First-principles data

compound  space group  method  ε(0)
Rb2HPO4·2H2O  P21/c  DFT (r2SCAN)  7
HK3OS4W  Pmn21  r2SCAN and r2SCAN+rVV10  6
BaO8V3  P21/m  PBEsol+U  17
FeO4RhZn  Imma  r2SCAN+U and HSE06  13
Cl4KTl  I41/a  r2SCAN and r2SCAN+rVV10  8
Na2SbF5  P212121  DFT (r2SCAN)  6
GaRhF6  R-3  DFT (r2SCAN)  6
Cs2F6KMo  Fm-3m  r2SCAN+U and HSE06  7